Simulation summary

[RPBE//rev-vdW-DF2] CH3C(CH2)CH3 on Mo(321) (remark: the same calculation in rev-vdW-DF2 missed its lab check on binding energies): G_ads (harmonic), 10 Pa, 200 °C = 0.45 eV, G_ads (harmonic), 10 Pa, 300 °C = 0.70 eV, G_ads (harmonic), 10 Pa, 400 °C = 0.96 eV
[rev-vdW-DF2] cyclo[C(CH(CH3)2)CH2CH2C(CH3)CHCH]* on Ru(10-15) (remark: this method missed its lab check on binding energies): G_ads (harmonic), 10 Pa, 200 °C = -1.84 eV, G_ads (harmonic), 10 Pa, 300 °C = -1.53 eV, G_ads (harmonic), 10 Pa, 400 °C = -1.22 eV